Calculated properties

Q: What does r2SCAN give for rhombohedral Cd3HgS4 [R-3m, No. 166]?
A: The calculated density is 6.717 g/cm^3, the mean nearest-neighbour distance is 2.734 Å, the lattice parameter a is 3.875 Å, the cell length c is 37.98 Å and the average of the 6 shortest interatomic distances from the Hg site is 2.767 Å.

Task: estimate the PBEsol result for Pt2Cu4Al [R3m].
Answer: calculated density 12.19 g/cm^3, mean nearest-neighbour distance 2.531 Å, lattice parameter a 2.702 Å, cell length c 43.40 Å and average of the 12 shortest interatomic distances from the Pt site 2.728 Å

Task: estimate the r2SCAN result for monoclinic WNb10 [C2/m, No. 12].
Answer: calculated density 9.443 g/cm^3, mean nearest-neighbour distance 2.814 Å, lattice parameter a 10.39 Å, b lattice parameter 3.282 Å, cell length c 11.92 Å and angle between the a and c axes of the conventional cell 105.6 °

Task: estimate the r2SCAN result for orthorhombic LaY3Si4 [Amm2, No. 38] (Amm2 site ordering, fraction of unlike pairs = 50%).
Answer: calculated density 4.688 g/cm^3 and mean nearest-neighbour distance 2.741 Å

Task: estimate the PBEsol result for monoclinic MnCo2Pt5Ni2 [P2/m, No. 10].
Answer: calculated density 16.00 g/cm^3, mean nearest-neighbour distance 2.595 Å, lattice parameter a 4.517 Å, b lattice parameter 2.693 Å, cell length c 10.85 Å and angle between the a and c axes of the conventional cell 95.69 °

Q: What does r2SCAN give for Ta5Cd2C3 [R-3m]?
A: The calculated density is 13.17 g/cm^3, the mean nearest-neighbour distance is 2.344 Å, the lattice parameter a is 3.146 Å, the cell length c is 51.45 Å and the average of the 12 shortest interatomic distances from the Cd site is 3.100 Å.

Q: What does HSE06 give for tetragonal BeMg4Se5 [I-4, No. 82]?
A: The calculated density is 3.448 g/cm^3, the mean nearest-neighbour distance is 2.409 Å, the lattice parameter a is 9.122 Å, the cell length c is 5.801 Å and the average of the 4 shortest interatomic distances from the Mg site is 2.570 Å.

Q: What does r2SCAN give for hexagonal tin(II) telluride [P63/mmc, No. 194]?
A: The calculated density is 6.208 g/cm^3, the mean nearest-neighbour distance is 3.212 Å, the lattice parameter a is 4.397 Å, the cell length c is 7.869 Å and the average of the 6 shortest interatomic distances from the Sn site is 3.212 Å.
In experiments on SnTe (Fm-3m), the density is 6.5 g/cm³.

Q: What does HSE06 give for Sr4TaNbN2O6 [Amm2]?
A: The calculated density is 6.029 g/cm^3, the mean nearest-neighbour distance is 2.128 Å, the lattice parameter a is 5.715 Å, the b lattice parameter is 12.48 Å, the cell length c is 5.778 Å and the average of the 6 shortest interatomic distances from the Nb site is 2.033 Å.

Q: What does r2SCAN give for rhombohedral YSc2Ga2N5 [R3m, No. 160]?
A: The calculated density is 5.720 g/cm^3, the mean nearest-neighbour distance is 2.222 Å, the lattice parameter a is 3.185 Å, the cell length c is 38.48 Å and the average of the 6 shortest interatomic distances from the Ga site is 2.187 Å.

Q: What does r2SCAN+rVV10 give for P2Se [P-3m1]?
A: The calculated density is 3.974 g/cm^3, the mean nearest-neighbour distance is 2.424 Å, the lattice parameter a is 3.502 Å, the cell length c is 16.63 Å and the average first-shell bond length around the P site is 2.650 Å.

Q: What does r2SCAN give for monoclinic Zn2CdMg4STe6 [Cm, No. 8]?
A: The calculated density is 4.404 g/cm^3, the mean nearest-neighbour distance is 2.637 Å, the lattice parameter a is 14.74 Å, the b lattice parameter is 4.421 Å, the cell length c is 13.22 Å and the angle between the a and c axes of the conventional cell is 95.37 °.

Task: estimate the PBEsol result for Cu2HgGeOTe3 [Cm].
Answer: calculated density 7.061 g/cm^3, mean nearest-neighbour distance 2.256 Å, lattice parameter a 8.350 Å, b lattice parameter 8.310 Å, cell length c 6.765 Å and angle between the a and c axes of the conventional cell 126.8 °

Task: estimate the r2SCAN result for tetragonal Sc2OsNi [P4/mmm, No. 123].
Answer: calculated density 8.759 g/cm^3, mean nearest-neighbour distance 2.751 Å, lattice parameter a 3.212 Å, cell length c 6.226 Å and average of the 8 shortest interatomic distances from the Os site 2.748 Å

Task: estimate the PBEsol result for trigonal InCuTiCl6 [P312, No. 149].
Answer: calculated density 3.254 g/cm^3, mean nearest-neighbour distance 2.442 Å, lattice parameter a 6.301 Å and average of the 6 shortest interatomic distances from the Cu site 2.460 Å

Q: What does r2SCAN give for monoclinic ZrCo3Ge4 [Pm, No. 6]?
A: The calculated density is 7.979 g/cm^3, the mean nearest-neighbour distance is 2.377 Å, the lattice parameter a is 5.346 Å, the b lattice parameter is 3.702 Å, the cell length c is 6.000 Å and the angle between the a and c axes of the conventional cell is 101.7 °.

Task: estimate the PBEsol result for orthorhombic KCu2AsO4 [I222, No. 23].
Answer: calculated density 4.581 g/cm^3, mean nearest-neighbour distance 1.914 Å, lattice parameter a 5.256 Å, b lattice parameter 5.913 Å, cell length c 7.117 Å and average of the 4 shortest interatomic distances from the Cu site 2.226 Å

Task: estimate the r2SCAN result for tetragonal ZrNbPt2Pd4 [P4/mmm, No. 123].
Answer: calculated density 13.14 g/cm^3, mean nearest-neighbour distance 2.773 Å, lattice parameter a 5.583 Å, cell length c 4.055 Å and average of the 12 shortest interatomic distances from the Nb site 2.805 Å

Q: What does r2SCAN give for trigonal In4NP2Sb [P3m1, No. 156]?
A: The calculated density is 5.430 g/cm^3, the mean nearest-neighbour distance is 2.445 Å, the lattice parameter a is 4.111 Å, the cell length c is 13.73 Å and the average first-shell bond length around the In site is 2.524 Å.

Task: estimate the PBEsol result for CrPt2Sn [Fm-3m] (remark: not the ground state).
Answer: calculated density 14.46 g/cm^3, mean nearest-neighbour distance 2.755 Å, lattice parameter a 6.363 Å and average of the 8 shortest interatomic distances from the Pt site 2.755 Å

Task: estimate the r2SCAN result for rhombohedral PbGe3Te4 [R-3m, No. 166].
Answer: calculated density 6.799 g/cm^3, mean nearest-neighbour distance 3.027 Å, lattice parameter a 4.306 Å, cell length c 42.69 Å and average of the 6 shortest interatomic distances from the Pb site 3.236 Å

Q: What does r2SCAN give for tetragonal Rh5Pd2Zn [I4/mmm, No. 139]?
A: The calculated density is 11.73 g/cm^3, the mean nearest-neighbour distance is 2.681 Å, the lattice parameter a is 3.813 Å, the cell length c is 15.44 Å and the average of the 12 shortest interatomic distances from the Rh site is 2.702 Å.

Task: estimate the PBEsol result for tetragonal Co4Cu3 [I4/mmm, No. 139].
Answer: calculated density 9.370 g/cm^3, mean nearest-neighbour distance 2.421 Å, lattice parameter a 2.497 Å, cell length c 24.24 Å and average of the 12 shortest interatomic distances from the Cu site 2.512 Å

Q: What does HSE06 give for tetragonal AgCuZnSiSe4 [I-4, No. 82]?
A: The calculated density is 5.253 g/cm^3, the mean nearest-neighbour distance is 2.382 Å, the lattice parameter a is 5.600 Å, the cell length c is 11.71 Å and the average of the 4 shortest interatomic distances from the Zn site is 2.512 Å.

Q: What does HSE06 give for orthorhombic Mg5BeNiS8 [Immm, No. 71]?
A: The calculated density is 2.846 g/cm^3, the mean nearest-neighbour distance is 2.397 Å, the lattice parameter a is 6.970 Å, the b lattice parameter is 7.255 Å, the cell length c is 10.28 Å and the average first-shell bond length around the S site is 2.509 Å.

Task: estimate the PBEsol result for MnTiMoCo [P4mm].
Answer: calculated density 8.177 g/cm^3, mean nearest-neighbour distance 2.512 Å, lattice parameter a 2.991 Å, cell length c 5.851 Å and average of the 14 shortest interatomic distances from the Mn site 2.719 Å

Q: What does r2SCAN give for monoclinic Ba2SrCdTe4 [P2/m, No. 10]?
A: The calculated density is 5.330 g/cm^3, the mean nearest-neighbour distance is 3.290 Å, the lattice parameter a is 8.282 Å, the b lattice parameter is 4.744 Å, the cell length c is 8.320 Å and the angle between the a and c axes of the conventional cell is 110.1 °.

Task: estimate the PBEsol result for CsCl-type iron monoaluminide (under uniaxial strain of -1% in the [110] direction).
Answer: calculated density 6.000 g/cm^3, mean nearest-neighbour distance 2.452 Å, shortest center-to-vertex distance in the Al coordination polyhedron 2.452 Å, longest Al bond length in the first coordination shell 2.468 Å and ⟨ε⊥⟩ 0.259 %
Experimentally, unstrained FeAl (Pm-3m) has a density of 5.6 g/cm³.

Task: estimate the PBEsol result for Ir7Sn [Fm-3m].
Answer: calculated density 20.84 g/cm^3, mean nearest-neighbour distance 2.742 Å, lattice parameter a 7.757 Å and average of the 12 shortest interatomic distances from the Ir site 2.742 Å

Task: estimate the PBEsol result for tetragonal Y5CN4 [I4/m, No. 87].
Answer: calculated density 5.830 g/cm^3, mean nearest-neighbour distance 2.400 Å, lattice parameter a 7.760 Å, cell length c 4.849 Å and average of the 6 shortest interatomic distances from the Y site 2.444 Å

Q: What does r2SCAN+D3(BJ) give for tetragonal TeO2H2 [P4/mmm, No. 123]?
A: The calculated density is 2.511 g/cm^3, the mean nearest-neighbour distance is 1.493 Å, the lattice parameter a is 3.983 Å and the average first-shell bond length around the H site is 0.746 Å.

Q: What does r2SCAN give for rhombohedral lead metastannate [R-3, No. 148] (P = 6 GPa)?
A: The calculated density is 8.264 g/cm^3, the mean nearest-neighbour distance is 2.094 Å and the shortest distance between lead and a neighbouring atom is 2.283 Å.
Measurements on PbSnO3 (phase not stated) at ambient pressure find a density of 8.1 g/cm³.